Simulation summary

Calculations on Mn2PBr in Cm (+2% uniaxial strain along [100]) with HSEsol yield a largest local magnetic moment (spin contribution) of 4.176 μ_B.
With DFT-PBEsol, we obtain for Rb2MnS2 in #72 (remark: not the ground state) a largest local magnetic moment (spin contribution) of 4.188 μ_B.
With PBE+U, we obtain for CsCrTe2O6 in P63mc a largest local magnetic moment (spin contribution) of 2.930 μ_B.
Calculations on a sheet of chromium(III) oxide chloride (CrOCl) (strained +1.6% along both in-plane axes) with RPBE+U yield a largest local magnetic moment (spin contribution) of 3.032 μ_B, a strain energy of 4.900 meV/atom and a mean normal membrane stress (tension positive) of 2.385 N/m.